HfTa2Te2 (I4mm) by r2SCAN+rVV10 → density 11.49 g/cm3, decomposition energy ΔEd (compound minus competing phases) 133 meV per atom, cohesive energy (E_coh) 6.13 eV per atom, DOS at EF 0.36 per eV per atom
RbPt2B2 (I4/mmm) by DFT (r2SCAN) → density 8.33 g/cm3, decomposition energy ΔEd (compound minus competing phases) 334 meV per atom, cohesive energy (E_coh) 4.99 eV per atom, DOS at EF 0.54 per eV per atom